Relaxed structures from a DFT study of these cases:
- dimethylbis(methylcyclopentadienyl)hafnium adsorbed on bare C54-TiSi2(001)
- the reaction Hf(MeCp)2Me2 → Hf(MeCp)2Me* + Me* (Hf(MeCp)2Me2 = dimethylbis(methylcyclopentadienyl)hafnium) on bare C54-TiSi2(001)
- the reaction Hf(MeCp)2Me2 → C14H19Hf* + H* (by C-H scission; Hf(MeCp)2Me2 = dimethylbis(methylcyclopentadienyl)hafnium) on bare C54-TiSi2(001)

They can include metastable forms and reference structures, such as a clean host or a free molecule. Learned potentials proposed many of the starting structures, and made any amorphous part.

A slab (C14H20HfSi64Ti32), relaxed in r2SCAN+rVV10 with the first 48 atoms held:
131
Lattice="12.5473 0 0 -1.763 12.492 0 0 0 30" pbc="T T F"
Si 4.962 0.254 6
Ti 2.242 0.781 6
Si 12.07 1.307 6
Si 9.447 1.816 6
Ti 6.727 2.342 6
Si 4.008 2.869 6
Si 1.384 3.377 6
Ti 11.212 3.904 6
Si 8.493 4.43 6
Si 5.869 4.939 6
Ti 3.15 5.465 6
Si 0.43 5.992 6
Si 10.354 6.5 6
Ti 7.634 7.027 6
Si 4.915 7.553 6
Si 2.292 8.062 6
Ti -0.428 8.588 6
Si 9.4 9.115 6
Si 6.776 9.623 6
Ti 4.057 10.15 6
Si 1.338 10.676 6
Si -1.286 11.184 6
Ti 8.542 11.711 6
Si 5.822 12.238 6
Ti 0 0 8.127
Si 9.828 0.527 8.127
Si 7.204 1.035 8.127
Ti 4.485 1.562 8.127
Si 1.765 2.088 8.127
Si 11.689 2.596 8.127
Ti 8.97 3.123 8.127
Si 6.25 3.65 8.127
Si 3.627 4.158 8.127
Ti 0.907 4.684 8.127
Si 10.735 5.211 8.127
Si 8.112 5.719 8.127
Ti 5.392 6.246 8.127
Si 2.673 6.773 8.127
Si 0.049 7.281 8.127
Ti 9.877 7.808 8.127
Si 7.158 8.334 8.127
Si 4.534 8.842 8.127
Ti 1.814 9.369 8.127
Si -0.905 9.896 8.127
Si 9.019 10.404 8.127
Ti 6.299 10.93 8.127
Si 3.58 11.457 8.127
Si 0.956 11.965 8.127
Si 3.6 0.461 10.248
Si 1.827 5.736 10.231
Ti 11.649 6.255 10.246
Ti 4.535 12.474 10.226
Si 0.91 1.059 10.276
Ti 10.755 1.565 10.341
Si 8.045 2.077 10.254
Si 5.409 2.575 10.34
Ti 2.682 3.128 10.28
Si -0.037 3.71 10.309
Si 9.884 4.189 10.255
Ti 7.192 4.682 10.342
Si 4.49 5.149 10.314
Si 8.933 6.818 10.291
Si 6.293 7.31 10.256
Ti 3.616 7.803 10.336
Si 0.889 8.335 10.258
Si 10.825 8.806 10.292
Ti 8.097 9.371 10.253
Si 5.356 9.934 10.288
Si 2.752 10.425 10.275
Ti 0.014 10.933 10.304
Si 9.871 11.425 10.259
Si 7.252 11.913 10.282
Si 3.064 1.681 12.262
Si 2.153 4.579 12.281
Si 11.254 0.054 12.394
Ti 8.614 0.761 12.372
Si 5.898 1.184 12.392
Si 10.239 3.07 12.382
Si 7.684 3.176 12.384
Ti 9.371 5.507 12.386
Si 6.75 6.247 12.388
Si 4.186 6.322 12.418
Ti 1.413 7.038 12.378
Ti 5.761 8.619 12.397
Si 3.049 9.259 12.373
Si 0.504 9.484 12.379
Ti 10.387 10.111 12.4
Si 5.034 11.266 12.419
Si -0.534 12.362 12.372
Ti 0.387 2.385 12.456
Si -0.445 5.074 12.465
Si 11.255 7.44 12.464
Si 8.512 8.205 12.489
Si 7.616 10.571 12.459
Ti 2.288 11.755 12.519
Ti 4.784 3.707 12.673
H 3.598 2.46 13.538
H 1.622 3.164 14.218
H 4.444 0.486 14.258
H 0.953 1.498 14.61
H 1.136 12.065 14.739
C 4.669 3.5 14.852
C 1.272 2.478 15.006
C 3.827 0.061 15.075
H 6.227 2.002 15.431
H 3.064 4.965 15.387
H 0.431 2.942 15.526
H 2.673 11.827 15.619
C 5.465 2.707 15.742
C 3.818 4.261 15.715
H -1.514 11.969 15.781
H 11.889 0.892 16.317
Hf 3.118 1.903 16.253
C 12.531 0.077 16.655
C 5.182 3.031 17.095
C 4.143 3.997 17.07
H 0.84 11.374 17.186
H 10.174 11.934 17.318
C 1.194 0.581 17.37
C 0.628 12.358 17.575
H 3.709 4.482 17.934
C 1.331 1.824 18.047
H 6.383 1.581 18.131
H 0.589 2.608 18.069
C 5.96 2.575 18.286
C 3.264 0.65 18.368
H 6.795 3.257 18.469
H 4.251 0.365 18.7
C 2.59 1.855 18.682
H 5.356 2.553 19.195
H 2.972 2.659 19.289

A slab (C14H20HfSi64Ti32), relaxed in r2SCAN+rVV10 with the first 48 atoms held:
131
Lattice="12.5473 0 0 -1.763 12.492 0 0 0 30" pbc="T T F"
Si 4.962 0.254 6
Ti 2.242 0.781 6
Si 12.07 1.307 6
Si 9.447 1.816 6
Ti 6.727 2.342 6
Si 4.008 2.869 6
Si 1.384 3.377 6
Ti 11.212 3.904 6
Si 8.493 4.43 6
Si 5.869 4.939 6
Ti 3.15 5.465 6
Si 0.43 5.992 6
Si 10.354 6.5 6
Ti 7.634 7.027 6
Si 4.915 7.553 6
Si 2.292 8.062 6
Ti -0.428 8.588 6
Si 9.4 9.115 6
Si 6.776 9.623 6
Ti 4.057 10.15 6
Si 1.338 10.676 6
Si -1.286 11.184 6
Ti 8.542 11.711 6
Si 5.822 12.238 6
Ti 0 0 8.127
Si 9.828 0.527 8.127
Si 7.204 1.035 8.127
Ti 4.485 1.562 8.127
Si 1.765 2.088 8.127
Si 11.689 2.596 8.127
Ti 8.97 3.123 8.127
Si 6.25 3.65 8.127
Si 3.627 4.158 8.127
Ti 0.907 4.684 8.127
Si 10.735 5.211 8.127
Si 8.112 5.719 8.127
Ti 5.392 6.246 8.127
Si 2.673 6.773 8.127
Si 0.049 7.281 8.127
Ti 9.877 7.808 8.127
Si 7.158 8.334 8.127
Si 4.534 8.842 8.127
Ti 1.814 9.369 8.127
Si -0.905 9.896 8.127
Si 9.019 10.404 8.127
Ti 6.299 10.93 8.127
Si 3.58 11.457 8.127
Si 0.956 11.965 8.127
Si 8.037 2.09 10.238
Si 9.904 4.165 10.238
Ti 3.607 7.808 10.247
Si 0.905 8.297 10.248
Ti 6.279 0.005 10.283
Si 3.556 0.534 10.35
Si 0.911 1.083 10.255
Ti 10.748 1.557 10.315
Ti 2.709 3.115 10.296
Si -0.003 3.643 10.293
Ti 7.188 4.692 10.326
Si 4.459 5.227 10.335
Si 1.854 5.697 10.258
Ti 11.657 6.241 10.265
Si 8.931 6.79 10.26
Si 6.311 7.307 10.257
Si 10.825 8.813 10.262
Ti 8.105 9.374 10.294
Si 5.359 9.913 10.261
Si 2.745 10.384 10.324
Ti 0.017 10.918 10.307
Si 9.871 11.46 10.25
Si 7.238 11.94 10.253
Si 5.401 2.587 10.353
Ti 8.596 0.794 12.337
Si 10.25 3.026 12.345
Si 2.151 4.481 12.349
Si 0.533 9.425 12.333
Ti 10.355 10.129 12.345
Si 5.016 11.142 12.348
Si -0.514 12.405 12.292
Si 11.245 0.078 12.388
Si 7.721 3.218 12.359
Si -0.423 4.896 12.357
Ti 9.406 5.473 12.359
Si 6.654 6.173 12.354
Si 4.033 6.608 12.438
Ti 1.356 6.978 12.402
Si 11.157 7.577 12.404
Si 8.612 8.004 12.4
Ti 5.846 8.63 12.405
Si 3.138 9.031 12.435
Si 7.597 10.754 12.405
Si 5.88 1.258 12.477
Si 3.139 1.794 12.484
Ti 0.424 2.353 12.553
Ti 4.895 3.878 12.592
Ti 2.259 11.698 12.568
H 0.975 11.593 14.28
H 4.058 4.616 14.406
H 5.829 4.449 14.623
H 2.571 10.873 14.615
H 11.947 2.45 14.741
C 4.863 3.926 14.742
C 1.963 11.789 14.751
H 7.855 0.572 14.893
Hf 4.697 1.489 14.851
H 0.634 5.658 14.912
H 1.048 0.406 15.046
C 0.45 2.531 15.033
H 4.765 10.563 15.178
C 1.292 1.437 15.259
C 7.061 0.842 15.579
H 7.265 3.048 15.747
C 1.027 3.683 15.69
H 4.701 3.875 15.815
C 0.43 5.041 15.801
H 1.723 11.782 15.815
H -0.658 5.001 15.891
C 2.448 1.885 15.973
C 6.781 2.139 16.068
C 4.605 10.915 16.2
C 2.206 3.275 16.272
C 4.485 12.399 16.266
H 3.722 10.418 16.603
H 2.916 1.226 16.703
H 0.829 5.571 16.668
H 5.466 10.59 16.792
H 2.837 3.911 16.878
C 5.774 2.016 17.055
C 5.442 0.648 17.164
H 5.341 2.818 17.633
H 4.717 0.223 17.844
